formula & system & theory & remark & result \\
\hline
Rh5 cluster adsorbed on clean alpha-Al2O3(0001) & unreacted with the surface & rev-vdW-DF2 & the same calculation in r2SCAN+rVV10 missed its lab check; the flat form isn't level & energy of the heaped or upright form less the flat-lying form 0.23 eV \\
β-Ga2O3 (C2/m) with 4.17% Nb occupancy of the Ga sublattice (N_Nb = 1.6×10²¹ cm⁻³) & periodic array of neutral dopants, site beside 6 O, at the undoped r2SCAN lattice, site symmetry m, no spin-orbit coupling & LAK on r2SCAN geometries & not checked against measurements; dopant states pin the Fermi level, so the carrier count is an estimate & Nb character at the bottom of the conduction band 14 %; minority-minus-majority spin splitting of the conduction band minimum (CBM) -0.026 eV \\